Calculated properties

We ran PET-MAD-S 1.6 (machine-learned potential) on In2BAsSb2 (No. 6) and found that its volume is 27 A^3/atom.
We ran DFT (PBEsol) on PbSi4CGe4 (No. 160) and found that its volume is 21 A^3/atom.
When Au2CoFe3 (No. 156) is calculated with DFT (PBEsol), the volume is 14 A^3/atom.
When Y5LaO9 (No. 8) ((001) in-plane biaxial strain of -0.8%) is calculated with PET-OMAD-S (machine-learned potential), the volume is 14 A^3/atom.